We ran r²SCAN+rVV10 on Ni$_{4}$PdS$_{8}$ in F$\bar{4}$3m, #216 and found that its computed electronic band gap is 0.00 eV. We ran HSE12s on the (100) surface of Ru2CuAl3 in Pmma (10.4 Å film) and found that its computed electronic band gap is 0.00 eV. We ran PBEsol+DMFT on the (110) surface of MnN in I4/m (5.3 Å film) and found that its computed electronic band gap is 0.00 eV. When Ru$_{3}$Co$_{3}$Ge$_{2}$Si in P$\bar{6}$2m, #189 is calculated with HSE06 hybrid DFT (remark: doubtful: it relaxed to a cell whose proportions differ from the given one's by over 8%), the computed electronic band gap is 0.00 eV.